Calculated properties

Mg6CdFeO8 in P4/mmm / DFT (PBE) (remark: doubtful) / DOS within ~0.4 eV of E$_F$: 0.179 states/eV per atom / spin polarization P close to the Fermi level: -91.07 %
trigonal S4 V1 W1 in P$\bar{3}$m1, no. 164 / r2SCAN meta-GGA / DOS within ~0.4 eV of E$_F$: 0.116 states/eV per atom / spin polarization P close to the Fermi level: -30.82 % / largest on-site spin moment: 0.963 μ_B
trigonal Al2 C4 Nb3 Ti3 in P$\bar{3}$m1, no. 164, +2% biaxial strain in (0001), no Poisson relaxation / DFT (PBE) / DOS within ~0.4 eV of E$_F$: 0.341 states/eV per atom
Pt2GeSi in Pm / LAK / DOS within ~0.4 eV of E$_F$: 0.187 states/eV per atom
HgSTe4 in Pmmn, at 3 GPa / DFT (PBEsol) (remark: doubtful) / DOS within ~0.4 eV of E$_F$: 0.449 states/eV per atom
tetragonal nickel oxide in I$\bar{4}$m2, no. 119 / DFT (PBEsol) (remark: not the ground state; doubtful: it relaxed to a cell whose proportions differ from the given one's by over 8%) / DOS within ~0.4 eV of E$_F$: 1.091 states/eV per atom / largest on-site spin moment: 0.972 μ_B; vs measured: NiO (NaCl type): ordered moment 1.8 μB (for Ni, low temperature, neutron diffraction)
trigonal Al1 B5 N3 P3 in P3m1, no. 156 / r2SCAN meta-GGA / DOS within ~0.4 eV of E$_F$: 0.100 states/eV per atom
trigonal C2 Ge1 Si2 Sn1 in P3m1, no. 156 / DFT (PBE) / DOS within ~0.4 eV of E$_F$: 0.131 states/eV per atom
hexagonal B1 N2 Sc1 in P$\bar{6}$2m, no. 189 / PBE+D2 (remark: doubtful) / DOS within ~0.4 eV of E$_F$: 0.098 states/eV per atom
Pt3NiCu8 in Pmmm / DFT-LDA / DOS within ~0.4 eV of E$_F$: 0.607 states/eV per atom
Pd8SiGe3 in P-6m2, on the lattice of Ni8SiGe3 / LAK / DOS within ~0.4 eV of E$_F$: 0.302 states/eV per atom
Na2Hf3Cl8 in R-3m / DFT-LDA / DOS within ~0.4 eV of E$_F$: 0.363 states/eV per atom
CSi5 in P-3m1 / DFT (PBE) / DOS within ~0.4 eV of E$_F$: 0.132 states/eV per atom
monoclinic Ge1 Pd2 Pt2 Si3 in Pm, no. 6, uniaxial strain ε = +3% along [001] / DFT-LDA / DOS within ~0.4 eV of E$_F$: 0.288 states/eV per atom
trigonal Li13 Sn5 in P$\bar{3}$m1, no. 164, uniaxial strain ε = +1.6% along [1$\bar{1}$00] / DFT (PBEsol) / DOS within ~0.4 eV of E$_F$: 0.188 states/eV per atom / E$_{strain}$: 0.879 meV/atom / σ$_{uniaxial}$ (tensile > 0): 0.936 GPa
cubic Ag1 In1 Ir4 O8 in F$\bar{4}$3m, no. 216 / r2SCAN meta-GGA / DOS within ~0.4 eV of E$_F$: 0.250 states/eV per atom